Calculated properties

1. single Rh impurity in organosilicate low-k glass (SiCOH) with one methyl group for each three Si, midgap Fermi level: PBEsol on r2SCAN geometries (remark: not checked against measurements; the glass is a bond-switching model) most stable charge state 0.00 e
2. excess Ir atom in non-crystalline Si4O5N2, midgap Fermi level: DD-PBE0 on r2SCAN geometries (remark: not checked against measurements; a learned potential made the glass) most stable charge state 0.00 e
3. Ge (Fd-3m), In on Ge's site at the perfect screw dislocation, Burgers vector 1/2⟨110⟩, line along ⟨110⟩, core structure: glide set, reconstructed with a double period, one defect per 16.1 Å of line: HSE06 on r2SCAN geometries (remark: not checked against measurements; an electronic state is unsure) ground-state charge of the core-segregated defect, Fermi level 48% of the gap above the valence band edge -1 e, lowest-formation-energy charge state in the bulk crystal, EF − EV = 48% of Eg -1 e
4. C (Fd-3m), Na interstitial at the 30° Shockley partial dislocation, Burgers vector 1/6⟨112⟩, line along ⟨110⟩, glide plane (111), core structure: glide set, with its core atoms paired along the line, one defect per 10.1 Å of line: HSE06 on r2SCAN geometries (remark: not checked against measurements) ground-state charge of the core-segregated defect with EF at the middle of the band gap 1 e, most stable charge state in the bulk with the Fermi level at mid-gap 1 e, (+1/0) transition level above the bulk valence band maximum for the defect at the dislocation core 3.46 eV, (0/-1) transition level above the bulk valence band maximum for the defect at the dislocation core 4.17 eV, (+1/0) transition level above the bulk valence band maximum for the defect in bulk material 3.85 eV, (0/-1) transition level above the bulk valence band maximum for the defect in bulk material 4.44 eV
5. excess Y atom in non-crystalline LaAlO3, midgap Fermi level: HSE06 on r2SCAN geometries (remark: not checked against measurements; a learned potential made the glass) most stable charge state 3 e
6. single Rh impurity atom in a bond-switched amorphous SiO2 network at ordinary density, midgap Fermi level: PBEsol on r2SCAN geometries (remark: not checked against measurements; the glass is a bond-switching model) most stable charge state 0.00 e
7. BN (F-43m), Ni_B at the perfect screw dislocation, Burgers vector 1/2⟨110⟩, line along ⟨110⟩, lowest-energy core found, one defect per 10.2 Å of dislocation line: HSE06 on r2SCAN geometries (remark: not checked against measurements) ground-state charge of the core-segregated defect with EF at the middle of the band gap -1 e, most stable charge state in the bulk with the Fermi level at mid-gap -1 e, (0/-1) transition level above the bulk valence band maximum for the defect at the dislocation core 2.48 eV, (+1/0) transition level above the bulk valence band maximum for the defect in bulk material 0.13 eV, (0/-1) transition level above the bulk valence band maximum for the defect in bulk material 2.73 eV, (-1/-2) transition level above the bulk valence band maximum for the defect in bulk material 5.11 eV
8. an extra Y atom in porous organosilicate glass (SiCOH) with two methyl groups to three Si, Fermi level at mid-gap: PBEsol on r2SCAN geometries (remark: not checked against measurements; the glass is a bond-switching model; a higher charge may be more stable) most stable charge state 1 e
9. an extra Mg atom in amorphous Si4O5N2, Fermi level at mid-gap: HSE06 on r2SCAN geometries (remark: not checked against measurements; a learned potential made the glass; no lower charge was tried) most stable charge state 0.00 e
10. Si (Fd-3m), interstitial Cr at the Frank partial of vacancy type, Burgers vector 1/3⟨111⟩, line along ⟨110⟩, fault plane (111), core structure: 5/7 ring, with every atom fourfold, one defect per 15.4 Å of line: HSE06 on r2SCAN geometries (remark: not checked against measurements) ground-state charge of the core-segregated defect with EF at the middle of the band gap 1 e, most stable charge state in the bulk with the Fermi level at mid-gap 1 e, (+1/0) transition level above the bulk valence band maximum for the defect at the dislocation core 0.65 eV
11. extra W atom in organosilicate glass (SiCOH) with one methyl group to each Si, midgap Fermi level: r2SCAN+rVV10 on r2SCAN geometries (remark: not checked against measurements; the glass is a bond-switching model; no lower charge was tried) most stable charge state 0.00 e
12. ZnS (F-43m), Li on Zn's site at the perfect screw dislocation, Burgers vector 1/2⟨110⟩, line along ⟨110⟩, core structure: shuffle set, in the middle of a six-membered ring, one defect per 15.2 Å of line: HSE06 on r2SCAN geometries (remark: not checked against measurements) ground-state charge of the core-segregated defect with EF at the middle of the band gap -1 e, most stable charge state in the bulk with the Fermi level at mid-gap -1 e, (0/-1) transition level above the bulk valence band maximum for the defect at the dislocation core 0.23 eV